Simulation summary

Formula	Symmetry	System	Functional	Remark	Intrinsic resistivity at 300 K [μΩ cm]
CaScAs	P4/nmm, No. 129	-	DFT-PBEsol	doubtful	88.6
BaAl5	P6/mmm, No. 191	-	DFT-PBEsol	-	21.9
SrMgAgSn2	I-4m2, No. 119	-	DFT-PBEsol	-	14.1
HfB	Cmcm, No. 63	-	DFT-PBEsol	-	19.3
HfTaTiSi6	P2, No. 3	-	DFT-PBEsol	-	13.1
HfVWSi6	Fmm2	-	DFT-PBEsol	-	23.2
L12 Pt3In	Pm-3m, No. 221	-	DFT-r2SCAN	-	21.6
CaYAuAg	F-43m	-	DFT-PBEsol	-	16.0
LaAuZnGa2	I-4m2, No. 119	-	DFT-PBEsol	-	17.1
Mg3Pd4In2	P-3m1	-	DFT-r2SCAN	-	9.4
Zr2CO	R-3m, No. 166	at a pressure of 6 GPa	DFT-PBEsol	-	13.7
TaNb3C3	R3m, No. 160	-	DFT-r2SCAN	doubtful	92.8
ScZr4NbSi4	P4/m, No. 83	-	DFT-PBEsol	-	47.7
CuAl7	Cmmm, No. 65	-	DFT-r2SCAN	-	5.2
MgAg2In	Fm-3m, No. 225	-	DFT-r2SCAN	-	6.3
W7Ir	Pm-3, No. 200	-	DFT-r2SCAN	-	34.1
HfSb2	I4/mmm, No. 139	-	DFT-PBEsol	-	13.1
trigonal BaSi2	-	+1.8% [0001]/[1-100] shear strain	DFT-r2SCAN	-	32.5
Y4Pt3Pd	P4/mmm	-	DFT-r2SCAN	-	11.8
V4CP2N	P-3m1, No. 164	-	DFT-PBEsol	-	31.0
TiCu2Ir	Pmm2, No. 25	-	DFT-r2SCAN	-	28.5
CaNiCu	Imma	-	DFT-PBEsol	-	13.5
MgYAuGa	F-43m, No. 216	-	DFT-PBEsol	-	14.2
Mg2Ni3In	R-3m, No. 166	-	DFT-PBEsol	-	19.5